| Crystal | Symmetry | Theory | Theoretical E_g (direct) [eV] |
|---|---|---|---|
| trigonal BaSrCa2O2S2 | P3m1, no. 156 | LC-ωPBE | 9.308 |
| rhombohedral Cd2Zn3S3Se2 | R3m, no. 160 | HSE06 hybrid DFT | 1.813 |